First-principles data

With r²SCAN+rVV10, we obtain for the ligand transfer F* + TiCl4 → Cl* + TiFCl3, which hands Cl to a top Zr atom (originally bonded to 6 F) on amorphous ZrF4 (1.39 nm² cell) (remark: not checked against measurements; one site of one small amorphous model) a binding energy of the reactant on the surface before reaction (negative if bound) of -0.58 eV, an overall reaction energy, separated reactants to separated products of 0.04 eV, a reaction energy from the separated reactants to the adsorbed products, before desorption of -0.64 eV and an E_des(product) of 0.68 eV.

With r²SCAN+rVV10, we obtain for the etch step (*O)2SiF2 + CF3(g) → (*O)SiF2• + *OCF3 (CF3• breaking the Si-O back bond, from the O side) on amorphous SiO₂ with a surface F coverage of 4.1 nm⁻² (before its 1.61 Å bond breaks, one Si at the site has bonded neighbors F at 1.56, 1.58 Å and O at 1.60, 1.61 Å, simulation cell area 1.45 nm²) (remark: not checked against measurements; one patch of a glass that a learned potential made; one site of one small amorphous model; the surface is metastable, as it has a lower form) an initial-state adsorption energy E_ad (negative for binding) of -0.32 eV, an E(product) − E(separated reactants) of 1.66 eV and an E(product) − E(separated reactants) at the best site found of 1.38 eV.

With RPBE//r²SCAN+rVV10, we obtain for the etch step *Ga + *PH2 + HCl(g) → *Ga-Cl + PH3(g) (HCl turning PH2 into PH3; once the site has reacted with 2 HCl) on bare GaP(110) (1.25 nm² cell) (remark: not checked against measurements) a binding energy of the reactant on the surface before reaction (negative if bound) of 0.14 eV, an overall reaction energy, separated reactants to separated products of 0.19 eV, a ΔE_rxn (separated reactants → separated products, most favourable site found) of -0.85 eV and a reaction energy from the separated reactants to the adsorbed products, before desorption of 0.15 eV.

With HSE06-D3(BJ)//r²SCAN+rVV10 with a CCSD(T) cluster correction, we obtain for the etch step (*Si)2(*SiCl)SiCl + Cl(g) → (*Si)2SiCl2 + *SiCl• (Cl• breaking the Si-Si dimer bond; biaxially strained by +2%) on Si(100)-(2×1), with one Cl on each dimer atom (1.23 nm² cell) (remark: not checked against measurements; without the halogen atom's spin-orbit coupling) a binding energy of the reactant on the surface before reaction (negative if bound) of -0.07 eV and an E(product) − E(separated reactants) of -1.60 eV.

With RPBE//r²SCAN+rVV10, we obtain for the reaction Ta(NMe2)5 → Ta(NMe2)4* + NMe2* (dissociative adsorption) on bare α-Al2O3(0001) (in-plane supercell area of 1.37 nm²) (remark: not checked against measurements) a reactant E_ad (negative for exothermic adsorption) of 0.24 eV, an energy of reaction from isolated reactants to product of -1.17 eV and a ΔE_r (separated reactants → product) at the best site found of -1.19 eV.

With r²SCAN+rVV10, we obtain for the reaction O-H* + Hf(NMe2)4 → O-Hf(NMe2)3* + HNMe2 (first ligand exchange) on (-111) surface of monoclinic HfO₂, hydroxylated with 2.3 terminal and 2.3 bridging OH plus 2.3 H₂O per nm² (in-plane supercell area of 1.31 nm²) (remark: not checked against measurements; includes a rearrangement of the surface) a reactant E_ad (negative for exothermic adsorption) of -1.88 eV.

With r²SCAN+rVV10, we obtain for the reaction PH3(g) + CH3* → PH2* + CH4(g) (exchange with a surface group; the molecule's H atom bonds to the surface group's C atom, and the rest of the molecule stays on the surface) at a surface Ga atom on otherwise clean GaAs(111)A-2×2 (a neighbouring As bears H, 1.66 nm² cell) (remark: not checked against measurements) a pre-reaction adsorption energy, negative when bound of -0.65 eV, a reaction energy ΔE, separated reactants → separated products of -0.76 eV, a reaction energy from separated reactants to adsorbed products, before desorption of -0.94 eV and an energy required to desorb the gaseous product of 0.17 eV.

Calculations on the reaction Ga(C2H5)3(g) → Ga(C2H5)2* + C2H5* (dissociative adsorption; Ga(C2H5)2 goes to the As atom and C2H5 to the Al atom) at two bonded surface atoms (bare Al and bare As) on clean (110) face of AlAs (A = 1.36 nm² per surface cell) with r²SCAN+rVV10 (remark: not checked against measurements) yield a pre-reaction adsorption energy, negative when bound of -1.57 eV and an energy of the product relative to the separated reactants of -1.90 eV.

Calculations on the etch step (*Ge)SiCl3 + H2O(g) → *GeH + SiCl3(OH)(g) (H2O breaking the last Si-Ge back bond) on Ge(111):H (1 H per top Ge) (simulation cell of 1.25 nm²) with r²SCAN+rVV10 (remark: not checked against measurements) yield an initial-state adsorption energy E_ad (negative for binding) of -0.22 eV, an overall reaction energy (isolated reactants to isolated products) of -0.49 eV, a reaction energy from separated reactants to adsorbed products of -0.80 eV and an E_des of the gaseous product of 0.30 eV.

With r²SCAN+rVV10, we obtain for the ligand transfer F* + B(CH3)3 → CH3* + BF(CH3)2, which hands CH3 to a top Li atom (originally bonded to 5 F) on LiF(100) facet (surface area of 1.18 nm² per cell) (remark: not checked against measurements) a binding energy of the reactant on the surface before reaction (negative if bound) of -0.44 eV.

With rev-vdW-DF2//r²SCAN+rVV10, we obtain for the reaction GaCH3(g) + H* → GaH(CH3)* (insertion in a surface bond) at a surface Ge atom next to Ge on H:Si(001)-2×1 (in-plane supercell area of 2.36 nm²) (remark: not checked against measurements) a reactant E_ad (negative for exothermic adsorption) of -0.60 eV and an energy of reaction from isolated reactants to product of -1.30 eV.

Calculations on the etch step CH2F2(g) → CH2F (on 1 O and 1 Sn) + F (on 1 Sn) (CH2F2 breaking its C-F bond) on clean rutile SnO₂(110) surface (simulation cell of 1.29 nm²) with HSE06-D3(BJ)//r²SCAN+rVV10 (remark: not checked against measurements; sensitive to the slab's thickness) yield an initial-state adsorption energy E_ad (negative for binding) of -0.78 eV and an E(product) − E(separated reactants) of -2.25 eV.

With RPBE//r²SCAN+rVV10, we obtain for the ligand transfer F* + GeCl4 → Cl* + GeFCl3, which hands Cl to a top Si atom (originally bonded to 3 N and 1 F) on Si₃N₄(0001) (beta phase) with surface concentrations of 6.0 × 10¹⁴ F/cm² and 6.0 × 10¹⁴ NH/cm² (surface area of 1.50 nm² per cell) (remark: not checked against measurements) a binding energy of the reactant on the surface before reaction (negative if bound) of 0.23 eV, an overall reaction energy, separated reactants to separated products of 0.79 eV, a reaction energy from the separated reactants to the adsorbed products, before desorption of 1.14 eV and an E_des(product) of -0.35 eV.

Calculations on the reaction O-Ti(OiPr)3* + H2O → O-Ti(OH)(OiPr)2* + iPrOH (co-reactant's ligand exchange; following O-H* + Ti(OiPr)4 → O-Ti(OiPr)3* + iPrOH; the grafted Ti is bonded to two O and one OH of the surface) on amorphous Ta2O5 with 4.7 OH per nm² (1.27 nm² cell) with rev-vdW-DF2//r²SCAN+rVV10 (remark: not checked against measurements; one patch of a glass that a learned potential made) yield a pre-reaction adsorption energy, negative when bound of -0.62 eV, a reaction energy ΔE, separated reactants → separated products of 0.95 eV, a reaction energy ΔE, separated reactants → separated products, at the most favorable site found of 0.09 eV, a reaction energy from separated reactants to adsorbed products, before desorption of 0.15 eV and an energy required to desorb the gaseous product of 0.80 eV.

Calculations on the etch step CF3I(g) → CF3 (near the surface, with no covalent bond to it) + I (on 2 Ni) (CF3I breaking its C-I bond) on (100)-oriented NiO with a clean surface (surface area of 1.38 nm² per cell) with RPBE//r²SCAN+rVV10 (remark: not checked against measurements; no Hubbard U) yield a binding energy of the reactant on the surface before reaction (negative if bound) of 0.26 eV.

Calculations on the reaction O-ZnCl* + H2O → O-Zn(OH)* + HCl (co-reactant's ligand exchange; following O-H* + ZnCl2 → O-ZnCl* + HCl; the grafted Zn is bonded to one O and one OH of the surface) on amorphous InGaZnO4 with 6.9 OH per nm² (1.16 nm² cell) with r²SCAN+rVV10 (remark: not checked against measurements; one patch of a glass that a learned potential made) yield a reactant E_ad (negative for exothermic adsorption) of -1.15 eV, an overall reaction energy ΔE (isolated reactants → isolated products) of 1.33 eV and a ΔE_rxn (separated reactants → separated products, best site found) of 0.83 eV.

Calculations on the reaction C-H* + ZnEt2 → C-ZnEt* + C2H6 (ligand exchange on a hydrogen-ended surface) on diamond(111) slab whose top C atoms each bear a single H (A = 0.88 nm² per surface cell) with ωB97M-V//r²SCAN+rVV10 (remark: not checked against measurements) yield a pre-reaction adsorption energy, negative when bound of -0.56 eV, a reaction energy ΔE, separated reactants → separated products of -0.21 eV, a reaction energy from separated reactants to adsorbed products, before desorption of -0.50 eV and an energy required to desorb the gaseous product of 0.29 eV.

With RPBE//r²SCAN+rVV10, we obtain for the ligand transfer F* + Sn(acac)2 → acac* + SnF(acac), which hands acac to the added Hf atom (originally bonded to 6 F) on HfF₄ (100) with one HfF₄ unit added (surface area of 1.52 nm² per cell) (remark: not checked against measurements) a binding energy of the reactant on the surface before reaction (negative if bound) of -0.26 eV, an overall reaction energy, separated reactants to separated products of -0.73 eV, a reaction energy from the separated reactants to the adsorbed products, before desorption of -0.83 eV, an E_des(product) of 0.09 eV and an energy change of reaction at infinite separation of reactants and products, using the lowest-energy form of the surface found of -1.08 eV.

With RPBE//r²SCAN+rVV10, we obtain for the reaction GaCl3(g) → GaCl2* + Cl* (dissociative adsorption; GaCl2 goes to the P atom and Cl to the In atom) at two bonded surface atoms (bare In and bare P) on clean (110) face of InP (A = 1.47 nm² per surface cell) (remark: not checked against measurements) a pre-reaction adsorption energy, negative when bound of -1.28 eV and an energy of the product relative to the separated reactants of -0.64 eV.

Calculations on the etch step (*C)3Si• + BCl3(g) → (*C)3SiCl + BCl2(g) (the dangling bond taking Cl from BCl3) on 4H-SiC(0001), with one H on each top Si atom (0.98 nm² cell) with RPBE//r²SCAN+rVV10 (remark: not checked against measurements; on the hexagonally stacked one of this polytype's two terraces) yield an initial-state adsorption energy E_ad (negative for binding) of 0.13 eV, an overall reaction energy (isolated reactants to isolated products) of 0.57 eV, a reaction energy from separated reactants to adsorbed products of 0.70 eV and an E_des of the gaseous product of -0.12 eV.

With HSE06-D3(BJ)//r²SCAN+rVV10, we obtain for the reaction GeH4(g) + NH2* → NH(GeH3)* + H2(g) (exchange with a surface group; the two bonds swap partners) at a surface In atom on otherwise H-covered InN(0001) (H on three top atoms in four, a neighbouring In bears H, 1.30 nm² cell) (remark: not checked against measurements; the surface rearranged as it relaxed) a pre-reaction adsorption energy, negative when bound of -0.63 eV, a reaction energy ΔE, separated reactants → separated products of 0.27 eV, a reaction energy from separated reactants to adsorbed products, before desorption of 0.25 eV and an energy required to desorb the gaseous product of 0.02 eV.

Calculations on the ligand transfer F* + HfCl4 → Cl* + HfFCl3, which hands Cl to a top Zn atom (originally bonded to 4 F and 1 O) on fluorinated ZnO(10-10) in the wurtzite structure, 11.9×10¹⁴ F/cm² (surface area of 1.34 nm² per cell) with HSE06-D3(BJ)//r²SCAN+rVV10 (remark: not checked against measurements; the surface is metastable, as it has a lower form) yield a binding energy of the reactant on the surface before reaction (negative if bound) of -2.04 eV, an overall reaction energy, separated reactants to separated products of -0.77 eV, a reaction energy from the separated reactants to the adsorbed products, before desorption of -2.12 eV and an E_des(product) of 1.36 eV.

With r²SCAN+rVV10, we obtain for the reaction O-GaEt2* + H2O → O-GaEt(OH)* + C2H6 (co-reactant's ligand exchange; following O-H* + GaEt3 → O-GaEt2* + C2H6; the grafted Ga is bonded to one O and one OH of the surface) on OH-covered bixbyite In₂O₃(111), bridging OH site density 3.4 per nm² (A = 1.78 nm² per surface cell) (remark: not checked against measurements) a pre-reaction adsorption energy, negative when bound of -1.16 eV, a reaction energy ΔE, separated reactants → separated products of -0.88 eV, a reaction energy ΔE, separated reactants → separated products, at the most favorable site found of -1.19 eV, a reaction energy from separated reactants to adsorbed products, before desorption of -1.19 eV and an energy required to desorb the gaseous product of 0.31 eV.

With rev-vdW-DF2//r²SCAN+rVV10, we obtain for the ligand transfer F* + AlCl(CH3)2 → Cl* + AlF(CH3)2, which hands Cl to a top Al atom (originally bonded to 6 F; already with 2 Cl in place of as many F) on α-AlF3(01-12) at its sixfold site (1.92 nm² cell) (remark: not checked against measurements) a binding energy of the reactant on the surface before reaction (negative if bound) of -1.96 eV.

Calculations on the reaction GeH4(g) → GeH3* + H* (dissociative adsorption; GeH3 goes to the B atom and H to the Ge atom) at the two atoms of one dimer (bare Ge and bare B) on clean germanium (001) surface with a 2×1 reconstruction (A = 2.56 nm² per surface cell) with HSE06-D3(BJ)//r²SCAN+rVV10 (remark: not checked against measurements) yield a pre-reaction adsorption energy, negative when bound of -0.47 eV and an E(product, best site found) − E(separated reactants) of -2.04 eV.

Calculations on the reaction OH* + MeOH → OMe* + H2O (surface group's replacement) on hydroxylated hexagonal La₂O₃(0001) at a coverage of 10.0 OH per nm² (A = 1.20 nm² per surface cell) with r²SCAN+rVV10 (remark: not checked against measurements) yield a pre-reaction adsorption energy, negative when bound of -1.08 eV, a reaction energy ΔE, separated reactants → separated products of -0.09 eV, a reaction energy from separated reactants to adsorbed products, before desorption of -0.53 eV and an energy required to desorb the gaseous product of 0.43 eV.